Calculated properties

Task: estimate the PBE result for trigonal Zn4Mg2SSe5 (P3m1) (biaxially strained by -0.8% in the (0001) plane).
Answer: theoretical min. direct gap 1.476 eV

Q: What does WC give for rhombohedral ordered Si0.5Sn0.5 (R3m) (remark: doubtful: the gap is so narrow that the bands may be inverted)?
A: The electron band mass is 0.12 m_e.

Q: What does PBEsol give for rocksalt potassium bromide?
A: The density is 2.806 g/cm3, the average nearest-neighbour interatomic distance is 3.278 angstrom, the length of lattice vector a is 6.556 angstrom and the mean bond length between the K site and its 6 nearest neighbours is 3.278 angstrom.
In the lab, it shows a density of 2.75 g/cm³ (rocksalt) and a = 6.59 Å (298 K).

Task: estimate the GFN1-xTB (tight binding) result for a sheet of BN (-1% biaxial strain in its plane).
Answer: lowest zone-centre optic mode frequency (negative when imaginary) 684.4 1/cm

Q: What does LDA give for hexagonal ordered Ta0.5Nb0.5N (P-6) (remark: doubtful: it includes the strain energy of another functional's geometry)?
A: The heat of formation is -1.8 eV/atom.

Q: What does rev-vdW-DF2 give for rhombohedral Ge2BiSbTe5 (R3m)?
A: The volume is 31 Å³ per atom.

Q: What does PBE+SOC give for LaPt5 (P6/mmm) (+5.4% shear strain between [1-100] and [11-20]) (remark: doubtful)?
A: The density of states N(E) averaged over approximately EF ± 0.2 eV is 0.712 states/eV per atom.

Task: estimate the SevenNet-l3i5 (machine-learned potential) result for LiSr3NbO6 (R-3c).
Answer: elastic stiffness constant C44 40.58 GPa, Poisson's ratio from the Hill-averaged bulk and shear moduli 0.284, longitudinal acoustic velocity (polycrystalline average) 5.630 km/s, S-wave velocity of the polycrystalline material 3.092 km/s and Debye temperature derived from elastic moduli 419.9 K

Q: What does PW91 give for trigonal MoTiN2 (P-3m1) (at 15 GPa) (remark: doubtful)?
A: The avg. Fermi velocity vF is 3.482 10⁵ m/s.

Q: What does LDA give for tetragonal TaRuPb2O6 (P4/mmm) (uniaxially strained by +2% along [001], zero transverse strain)?
A: The density of states N(E) averaged over approximately EF ± 0.2 eV is 0.353 states/eV per atom, the spin polarization around the Fermi energy is -24.27 % and the largest on-site spin moment is 0.599 μB.

Q: What does r2SCAN give for trigonal Pb5C3Ge2 (P3m1) (at 1 GPa)?
A: The density of states N(E) averaged over approximately EF ± 0.2 eV is 0.201 states/eV per atom.

Task: estimate the PBEsol result for tetragonal ordered In0.125Ga0.625Al0.25N (P-42m).
Answer: length of lattice vector a 4.529 angstrom, c-axis lattice parameter 9.044 angstrom, density 5.633 g/cm3 and average nearest-neighbour interatomic distance 1.933 angstrom